DFT results

Cr3O8 [P-1], element: Li by PBE+U => mean binding energy of lithium in the interstices 4.50 eV/atom, average lithium insertion voltage 4.50 V, volumetric swelling on lithium uptake -15.9 %
VPbF$_7$ [Pm, No. 6], element: Li by r2SCAN+U => mean binding energy of lithium in the interstices 4.74 eV/atom, average lithium insertion voltage 4.74 V, volumetric swelling on lithium uptake 8.9 %, number of Li atoms inserted per formula unit 1, energy above competing phases after full Li insertion 41 meV per atom